First-principles data

rev-vdW-DF2//r2SCAN+rVV10 gives the reaction Zn (adatom) + Ga (top layer) → Zn (top layer) + Ga (adatom) (incorporation of an adatom) on clean GaAs(110) surface (1.35 nm² cell) (remark: not checked against measurements) an E_inc (negative = favorable) of -0.20 eV.